GGA-PBE predicts that a (001)-oriented slab of hafnium tantalum silicide (HfTa2Si6) (film thickness ca. 13 Å, {0001} surface in the underlying hexagonal setting) (remark: doubtful) has a near-Fermi-level density of states (DOS, window half-width ≈ 0.2 eV) of 0.442 states/eV per atom.
GGA-PBEsol gives the (110) surface plane of iron in Fm-3m (7.2 Å thin film) (remark: doubtful) a near-Fermi-level density of states (DOS, window half-width ≈ 0.2 eV) of 1.968 states/eV per atom.